| Formula | Space group | System | Functional | Remark | Result |
|---|---|---|---|---|---|
| a-In-Zn-O (cation ratio In:Zn = 1:1) | - | O atom (bonded to 2 In and 2 Zn at 1.97 to 2.32 Å), melt-quench model no. 5, without defects | r²SCAN with semicore states | such values missed their lab check; a learned potential made the glass | ¹⁷O quadrupolar coupling constant C_Q 2.80 MHz |
| MgO | Fm-3m | Rh on Mg's site, net spin 1 μB at charge +2 and 0 μB at charge +1 | HISS | such values missed their lab check | vertical optical emission energy, conduction band to defect, charge +2 before capture 5.64 eV; vertical optical ionization energy, hole to the valence band, initial charge state +2 2.18 eV |
| bromine at the [1$\bar{1}$0] tilt Σ3 (112) symmetric coincidence-site-lattice grain boundary in BCC Mo | - | one impurity atom per 0.73 nm² | PBEsol | only its sign in r2SCAN was checked against measurements | Rice-Wang change in work of separation per solute atom, solute at its most stable site on either fracture surface (negative if embrittling) -5.44 eV |
| adjacent Nb_Mo–O_Se complex in free-standing monolayer 2H-MoSe$_2$ | - | - | r²SCAN+rVV10 | - | most stable charge state for E$_F$ at midgap -1 e |
| aq. HO$_2$⁻ oxidation of Si(SiH$_3$)(OH)$_2$-SiH$_3$ (Si-Si bond, Si cluster model) | - | oxidation via a stepwise pathway, no additional explicit solvent water, etchant at 1 M | ωB97M-V/C-PCM//B3LYP-D4 | this method missed its lab check; with so few waters the barrier may be far off | effective activation Gibbs energy at 25 °C (maximum rise above the lowest preceding minimum, reactants included) 23.6 kJ mol⁻¹; log10 of the reaction rate per bond in 1/s from the Eyring equation at 25 °C with 1 M etchant 8.7 |
| Co thermal ALD on Co(0001) with Co(CO)$_3$(NO) as the precursor and HCOOH as the co-reactant | - | doses: 10 Pa for 2 s then 100 Pa for 10 s, with 5 s purges | a mean-field microkinetic model on r²SCAN+rVV10//rev-vdW-DF2 (worse than guessing on published processes) | this model missed its lab check; the model has no sink for the precursor's carbon, so any that stays limits growth; no growth of Co, with solid CoN (which is unstable to its elements at 300 °C, and so stands for an impure film) favoured; that may be false, as this functional puts deposition too far uphill | net areal density of Co atoms added per cycle at 100 °C 0.017 atoms/nm² |
| interstitial carbon near the 4H-SiC(0001)/Al$_2$O$_3$ interface | - | 1.0 Å into the amorphous Al2O3 from interface 1, the Si face, (0001), of 4H-SiC against Al2O3, bonded to 1 O + 1 Si at charge +2, bonded to 1 Al + 1 H + 1 O + 1 Si at charge -2 | HSE06 | one site in one model; includes a wider rearrangement of the stack; this method missed its lab check | thermodynamic charge-state transition energy (+2/+1) measured from the valence band top of 4H-SiC 1.10 eV; +2/+1 charge-transition level with respect to the 4H-SiC CBM, positive below it 2.04 eV; (+2/+1) charge transition level above the a-Al$_2$O$_3$ VBM 2.81 eV; E$_c$ − E(+2/+1), amorphous Al$_2$O$_3$ 2.63 eV; thermodynamic charge-state transition energy (+1/0) measured from the valence band top of 4H-SiC 1.58 eV; +1/0 charge-transition level with respect to the 4H-SiC CBM, positive below it 1.56 eV |
| zinc-blende SiGe | F-43m | Sn on Ge's site next to interstitial H, an ordered alloy, charge 0, spin 1/2, about C3v symmetry, nucleus: H with 1 Si at 1.56 Å, part of the defect, 4.41 Å from the atom with the most spin | r²SCAN on HSE06 geometries | this charge is never the stable one; sensitive to the k-mesh | Voronoi atomic spin population ρ 0.047 electrons |
| beta-Si$_3$N$_4$ | #176 | interstitial iron atom, uncharged, 2 unpaired e⁻ | HSE06 | - | distance between Fe and its 6 nearest N neighbours 2.47 Å; Fe–N bond-stretching force constant (6 nearest N neighbours) 0.7 eV/Å² |
| cubic Y2O3 | Ia-3 | Be on Y's site next to a vacancy of Y, in the lowest form on its migration path | HSE06 | the pair may not be bound; a rival form or path lies close; not checked against measurements | relaxation volume ΔV$_{rel}$ of the -4 charge state, Fermi energy at the valence band edge 10.3 Å3; relaxation volume of the defect with charge -4, electron chemical potential at the CBM -8.2 Å3 |
| clean (111) surface of rhodium | - | surface Rh atom (bonded to 9 Rh, and to O of the adsorbate; 0.1 Å above the adsorbate-free surface's top heavy atom; one of 3 alike) beside intact adsorbed Ti(OMe)4, areal coverage of 1.01 per square nanometer | RPBE ΔSCF on r²SCAN+rVV10 geometries | its lab check passed, but had no case like this | Rh 3d5/2 core-level binding energy (CLBE, Fermi-level reference, aligned to one measured peak) 307.10 eV; E$_B$(Rh 3d5/2) − E$_B$(substrate Rh 3d5/2) -0.12 eV |
| gaseous MoF3Cl2 | - | name: dichlorotrifluoromolybdenum | binary-encounter-Bethe (BEB) theory on G0W0 levels//ωB97X-D3(BJ) | not checked against measurements | total ionization cross section at an incident electron energy of 100 eV 13.9 Å²; total ionization cross section at an incident electron energy of 200 eV 11.8 Å²; total ionization cross section at an incident electron energy of 500 eV 7.35 Å²; total ionization cross section at an incident electron energy of 1000 eV 4.56 Å² |